Simulation summary

We ran MACE-MPA-0 (machine-learned potential) on In6AlAs7 [Cm] (-0.8% uniaxial strain along [100]) and found that its elastic strain energy is 0.206 meV atom⁻¹ and its uniaxial tensile stress (negative in compression) is -0.284 GPa.
When MnFeCo3Ni3 [P4mm, tetragonal] (under uniaxial strain of +1.5% in the [001] direction) is calculated with MEAM (force field), the elastic strain energy is 1.292 meV atom⁻¹ and the uniaxial tensile stress (negative in compression) is 2.472 GPa.
When Al2GaP3 [Cc, monoclinic] (+3% biaxial strain in (001), no Poisson relaxation) is calculated with GFN1-xTB (tight binding), the elastic strain energy is 19.26 meV atom⁻¹ and the average in-plane stress (σxx + σyy)/2 (tensile > 0) is 4.419 GPa.
When SnGeSeS3 [P1, triclinic] (under uniaxial strain of -1.5% in the [001] direction) is calculated with SevenNet-0 (machine-learned potential), the elastic strain energy is 0.466 meV atom⁻¹ and the uniaxial tensile stress (negative in compression) is -0.311 GPa.
When cristobalite-type BAsO4 (under uniaxial strain of +2% in the [110] direction) is calculated with PET-OMAD-S+D3(BJ) (machine-learned potential), the elastic strain energy is 1.221 meV atom⁻¹ and the uniaxial tensile stress (negative in compression) is 1.569 GPa.
When In6WO12 [R-3, rhombohedral] (under uniaxial strain of +1% in the [11-20] direction) is calculated with r²SCAN, the elastic strain energy is 0.544 meV atom⁻¹ and the uniaxial tensile stress (negative in compression) is 1.571 GPa.
When a sheet of InGaSSe (+1.5% biaxial strain in its plane) is calculated with DFT-LDA, the elastic strain energy is 3.221 meV atom⁻¹ and the mean normal membrane stress (tension positive) is 1.273 N/m.
When monoclinic LaTaO4 [P21/c, monoclinic] (under uniaxial strain of +1% in the [010] direction) is calculated with PET-OMAD-S (machine-learned potential), the elastic strain energy is 1.328 meV atom⁻¹ and the uniaxial tensile stress (negative in compression) is 1.079 GPa.